DFT results

TlIn2P3 (P3m1) by MACE-MPA-0 (machine-learned potential) => atomic volume 27.1 Å³ per atom